| formula | space group | case | measured | theory | calculated band gap [eV] |
|---|---|---|---|---|---|
| PbZnSTe | P4/mmm | at 0.5 GPa | - | WC | 0.00 |
| 3C-silicon carbide | F-43m | - | band gap = 2.3 eV (β (cubic, 3C)) | HSE06 | 2.27 |